Calculations on KNiF4 (Cmcm, #63) with r2SCAN+U yield a density ρ of 3.62 g/cm3 and a formation energy ΔEcp relative to the most competing phases of 85 meV atom⁻¹. With r2SCAN+rVV10, we obtain for CsSrBr2Cl (Cmcm, #63) a density ρ of 3.76 g/cm3, a formation energy ΔEcp relative to the most competing phases of 25 meV atom⁻¹ and a cohesive energy (E_coh) of 3.83 eV per atom.